antiperovskite GaFe$_{3}$N [Pm$\bar{3}$m], no spin by r²SCAN => calculated band gap E$_{g}$ 0.00 eV